* tetragonal Sr2RhZn3Sn4 (space group P-4m2): r2SCAN volume 23.8 Å³ per atom
* CsBr4Cl (space group I41/amd): r2SCAN+rVV10 nearest neighbours (Br–Br) 2.43 Å, nearest neighbours (Br–Cl) 2.75 Å, nearest neighbours (Cs–Br) 3.63 Å
* monoclinic LaMnSi2 (space group P2_1/m): r2SCAN quadrupole coupling size (Mn) 32.0 MHz, highest NQR line (Mn) 9.36 MHz
* cubic SrPt3O4 (space group Pm-3n): r2SCAN unscreened plasma energy of free electrons 1.70 eV, sunlight absorbed by an opaque piece 59 %, daylight through a 10 nm film 48 %, mean interband ε2 from 800 to 2500 nm 16